Calculations on a substitutional Au impurity at the Al site in InAl₃As₄ [P4̄3m, no. 215] (alloy with an ordered atomic arrangement) with DD-RSH-CAM yield a spectral width of the emission at room temperature (h⁺ capture, initial q = -2) of 0.23 eV.
With DD-RSH-CAM, we obtain for a substitutional Nb impurity at the Zn site in Zn₄SeS₃ [P4̄3m, no. 215] (alloy with an ordered atomic arrangement) an emission bandwidth at room temperature for electron capture by a center of charge +2 of 0.36 eV.
With HSE, we obtain for a substitutional Ru impurity at the Mg site in magnesium aluminate spinel [Fd3̄m, no. 227] an emission bandwidth at room temperature for electron capture by a center of charge +1 of 0.75 eV.
With HSE, we obtain for a Ti interstitial in CdTe (cadmium telluride) (remark: a lower state may be missing; this method missed its lab check on levels) a spectral width of the emission at room temperature (h⁺ capture, initial q = +1) of 0.25 eV.
With HSE, we obtain for a substitutional I impurity at the S site in 3R-molybdenum disulfide [R3m, no. 160] (Wyckoff 3a site, 3-fold coordinated by Mo, mean neighbour distance 2.40 Å) (remark: this method missed its lab check on levels) a spectral width of the emission at room temperature (h⁺ capture, initial q = 0) of 0.19 eV.
Calculations on a Ta interstitial in Al₈SbAs₇ [F4̄3m, no. 216] (alloy with an ordered atomic arrangement) with HSE (remark: a lower state may be missing; this method missed its lab check on levels) yield a spectral width of the emission at room temperature (h⁺ capture, initial q = +1) of 0.23 eV.
With DD-RSH-CAM, we obtain for a substitutional Ir impurity at the Ge site in GeSi₃ [P4̄m2, no. 115] (alloy with an ordered atomic arrangement) (remark: this method missed its lab check on levels) a spectral width of the emission at room temperature (h⁺ capture, initial q = 0) of 0.20 eV.
With HSE, we obtain for a substitutional Bi impurity at the Al site in ScAl₇N₈ [Cm, no. 8] (ordered alloy, Wyckoff position 2a, coordinated by 4 N at an average distance of 1.91 Å) an emission bandwidth at room temperature for electron capture by a center of charge +1 of 0.56 eV.
With DD-RSH-CAM, we obtain for interstitial Mo in luzonite Ga3AlAs4 [P-43m] (an ordered alloy) (remark: a lower state may be missing; this method missed its lab check on levels) an emission bandwidth at room temperature for electron capture by a center of charge +1 of 0.22 eV.
With HSE, we obtain for a substitutional Pt impurity at the Ta site in ferroelectric lithium tantalate (remark: a charge may not be stable) an emission bandwidth at room temperature for electron capture by a center of charge 0 of 0.68 eV.